First-principles data

At the r2SCAN+rVV10 level, Au3Ge2Bi2 (C2/m) shows an occupation n_5d per Au atom of 9.6, an Au 5d-band center vs. E$_F$ (occupied states) of -5.21 eV, an occupation n_4s per Ge atom of 1.7, a Ge 4s-band center vs. E$_F$ (occupied states) of -8.33 eV, an occupation n_4p per Ge atom of 2.7 and a Ge 4p-band center vs. E$_F$ (occupied states) of -3.76 eV.

At the r2SCAN+rVV10 level, C$_{14}$H$_{18}$N$_4$O$_2$S$_2$Si (C2) shows an occupation n_2p per C atom of 2.7, a C 2p-band center vs. VBM (occupied states) of -5.12 eV, an occupation n_2p per O atom of 4.7, an O 2p-band center vs. VBM (occupied states) of -4.66 eV, an occupation n_3p per S atom of 4.3 and a S 3p-band center vs. VBM (occupied states) of -1.98 eV.

At the r²SCAN level, HfSnTc (I4/mmm) shows an occupation n_5d per Hf atom of 2.9, a Hf 5d-band center vs. E$_F$ (occupied states) of -2.54 eV, an occupation n_4d per Tc atom of 6.2, a Tc 4d-band center vs. E$_F$ (occupied states) of -2.36 eV, an occupation n_5s per Sn atom of 1.4 and a Sn 5s-band center vs. E$_F$ (occupied states) of -8.03 eV.

At the r²SCAN level, WPd12Zn3 (P4/mmm) shows an occupation n_5d per W atom of 4.7, a W 5d-band center vs. E$_F$ (occupied states) of -3.56 eV, an occupation n_4d per Pd atom of 9.3, a Pd 4d-band center vs. E$_F$ (occupied states) of -2.84 eV, an occupation n_3d per Zn atom of 10 and a Zn 3d-band center vs. E$_F$ (occupied states) of -6.92 eV.

At the r²SCAN level, CoNi$_5$Ti$_6$ (C2/m) shows an occupation n_3d per Ti atom of 3.0, a Ti 3d-band center vs. E$_F$ (occupied states) of -2.14 eV, an occupation n_3d per Co atom of 7.8, a Co 3d-band center vs. E$_F$ (occupied states) of -2.50 eV, an occupation n_3d per Ni atom of 8.8 and a Ni 3d-band center vs. E$_F$ (occupied states) of -2.50 eV.

According to r²SCAN, BaBi2B4O10 (P21/c) has an occupation n_2p per B atom of 1.0, a B 2p-band center vs. VBM (occupied states) of -5.36 eV, an occupation n_2p per O atom of 5.0 and an O 2p-band center vs. VBM (occupied states) of -3.03 eV.

According to r²SCAN, La2IrPt3Si4 (P-4m2) has an occupation n_5d per La atom of 2.3, a La 5d-band center vs. E$_F$ (occupied states) of -3.06 eV, an occupation n_4f per La atom of 0.2, a La 4f-band center vs. E$_F$ (occupied states) of -2.41 eV, an occupation n_5d per Ir atom of 8.0 and an Ir 5d-band center vs. E$_F$ (occupied states) of -3.41 eV.

According to r2SCAN+rVV10, C9H15NO (P21) has an occupation n_2p per C atom of 2.9, a C 2p-band center vs. VBM (occupied states) of -4.32 eV, an occupation n_1s per H atom of 0.7, a H 1s-band center vs. VBM (occupied states) of -4.67 eV, an occupation n_2p per O atom of 4.7 and an O 2p-band center vs. VBM (occupied states) of -2.61 eV.

According to r²SCAN, CaCu$_2$GaGe (Imm2) has an occupation n_3d per Cu atom of 9.8, a Cu 3d-band center vs. E$_F$ (occupied states) of -3.12 eV, an occupation n_4s per Ga atom of 1.3, a Ga 4s-band center vs. E$_F$ (occupied states) of -6.48 eV, an occupation n_4p per Ga atom of 2.6 and a Ga 4p-band center vs. E$_F$ (occupied states) of -3.25 eV.

At the r2SCAN+U level, AgO$_8$P$_2$W (C2/m) shows an occupation n_4d per Ag atom of 9.9, an Ag 4d-band center vs. VBM (occupied states) of -1.27 eV, an occupation n_5d per W atom of 3.2, a W 5d-band center vs. VBM (occupied states) of -5.55 eV, an occupation n_3p per P atom of 1.0 and a P 3p-band center vs. VBM (occupied states) of -6.71 eV.

According to r²SCAN, PtSc$_2$Zr (Cmcm) has an occupation n_3d per Sc atom of 1.8, a Sc 3d-band center vs. E$_F$ (occupied states) of -1.63 eV, an occupation n_4d per Zr atom of 3.1, a Zr 4d-band center vs. E$_F$ (occupied states) of -1.44 eV, an occupation n_5d per Pt atom of 8.9 and a Pt 5d-band center vs. E$_F$ (occupied states) of -4.08 eV.

At the r2SCAN+rVV10 level, AgAs$_{15}$ (P$\bar{1}$) shows an occupation n_4d per Ag atom of 9.8, an Ag 4d-band center vs. VBM (occupied states) of -4.18 eV, an occupation n_4s per As atom of 1.7, an As 4s-band center vs. VBM (occupied states) of -10.79 eV, an occupation n_4p per As atom of 3.2 and an As 4p-band center vs. VBM (occupied states) of -3.58 eV.

At the r²SCAN level, CFe$_6$Ge$_2$ (P4/mmm) shows an occupation n_3d per Fe atom of 6.7, a Fe 3d-band center vs. E$_F$ (occupied states) of -2.90 eV, an occupation n_4s per Ge atom of 1.5, a Ge 4s-band center vs. E$_F$ (occupied states) of -9.88 eV, an occupation n_4p per Ge atom of 3.2 and a Ge 4p-band center vs. E$_F$ (occupied states) of -4.43 eV.

At the r²SCAN level, In$_2$La$_8$Ru (C2/m) shows an occupation n_5d per La atom of 2.2, a La 5d-band center vs. E$_F$ (occupied states) of -1.33 eV, an occupation n_4f per La atom of 0.1, a La 4f-band center vs. E$_F$ (occupied states) of -1.09 eV, an occupation n_4d per Ru atom of 7.3 and a Ru 4d-band center vs. E$_F$ (occupied states) of -2.19 eV.

At the r²SCAN level, Zr2Sb (C2/m) shows an occupation n_4d per Zr atom of 3.2, a Zr 4d-band center vs. E$_F$ (occupied states) of -1.85 eV, an occupation n_5s per Sb atom of 1.4, a Sb 5s-band center vs. E$_F$ (occupied states) of -10.39 eV, an occupation n_5p per Sb atom of 3.6 and a Sb 5p-band center vs. E$_F$ (occupied states) of -3.80 eV.

At the r²SCAN level, BMgNiRh$_2$ (P4/mmm) shows an occupation n_3d per Ni atom of 8.8, a Ni 3d-band center vs. E$_F$ (occupied states) of -1.93 eV, an occupation n_4d per Rh atom of 8.4, a Rh 4d-band center vs. E$_F$ (occupied states) of -2.48 eV, an occupation n_2p per B atom of 2.6 and a B 2p-band center vs. E$_F$ (occupied states) of -4.45 eV.

At the r²SCAN level, C$_2$Fe$_2$La$_2$N (C2/m) shows an occupation n_2p per C atom of 3.3, a C 2p-band center vs. E$_F$ (occupied states) of -3.24 eV, an occupation n_2p per N atom of 4.0 and a N 2p-band center vs. E$_F$ (occupied states) of -4.40 eV.

At the r²SCAN level, C$_6$Cr$_{22}$Mo (Fm$\bar{3}$m) shows an occupation n_4d per Mo atom of 5.2, a Mo 4d-band center vs. E$_F$ (occupied states) of -2.97 eV, an occupation n_3d per Cr atom of 5.1, a Cr 3d-band center vs. E$_F$ (occupied states) of -2.35 eV, an occupation n_2p per C atom of 3.4 and a C 2p-band center vs. E$_F$ (occupied states) of -4.94 eV.

According to r²SCAN, Ce$_3$N$_6$W$_2$ (I4/mmm) has an occupation n_5d per Ce atom of 1.5, a Ce 5d-band center vs. E$_F$ (occupied states) of -4.11 eV, an occupation n_4f per Ce atom of 1.2, a Ce 4f-band center vs. E$_F$ (occupied states) of -0.82 eV, an occupation n_5d per W atom of 3.7 and a W 5d-band center vs. E$_F$ (occupied states) of -4.82 eV.

According to r²SCAN, Cu$_4$Pd$_4$Zn (I4/mmm) has an occupation n_4d per Pd atom of 9.5, a Pd 4d-band center vs. E$_F$ (occupied states) of -2.71 eV, an occupation n_3d per Cu atom of 9.8, a Cu 3d-band center vs. E$_F$ (occupied states) of -2.41 eV, an occupation n_3d per Zn atom of 10 and a Zn 3d-band center vs. E$_F$ (occupied states) of -7.23 eV.

At the r2SCAN+rVV10 level, Cs$_2$I$_6$PbSn (P4/mmm) shows an occupation n_5p per Cs atom of 6.0, a Cs 5p-band center vs. VBM (occupied states) of -9.28 eV, an occupation n_6s per Pb atom of 1.9, a Pb 6s-band center vs. VBM (occupied states) of -8.17 eV, an occupation n_6p per Pb atom of 1.7 and an occupation n_5s per Sn atom of 1.9.

At the r²SCAN level, La2O2Te (I4/mmm) shows an occupation n_5d per La atom of 1.3, a La 5d-band center vs. VBM (occupied states) of -3.30 eV, an occupation n_4f per La atom of 0.2, a La 4f-band center vs. VBM (occupied states) of -2.56 eV, an occupation n_2p per O atom of 4.7 and an O 2p-band center vs. VBM (occupied states) of -3.31 eV.

At the r2SCAN+rVV10 level, Ag$_2$SnTe$_4$Zn (I$\bar{4}$2m) shows an occupation n_5p per Sn atom of 2.2, an occupation n_5s per Te atom of 1.8, a Te 5s-band center vs. E$_F$ (occupied states) of -11.57 eV, an occupation n_5p per Te atom of 4.6 and a Te 5p-band center vs. E$_F$ (occupied states) of -2.90 eV.

According to r²SCAN, Sr2TiIrO6 (C2/m) has an occupation n_3d per Ti atom of 2.1, a Ti 3d-band center vs. E$_F$ (occupied states) of -4.78 eV, an occupation n_5d per Ir atom of 6.6, an Ir 5d-band center vs. E$_F$ (occupied states) of -3.96 eV, an occupation n_2p per O atom of 5.1 and an O 2p-band center vs. E$_F$ (occupied states) of -4.14 eV.